First-principles data

Q: What does r2SCAN give for Sr4MgPd in C2/c?
A: The states at the Fermi level per eV per atom of its element (Sr 4d) is 0.82 and the states at the Fermi level per eV per atom of its element (Pd 4d) is 0.092.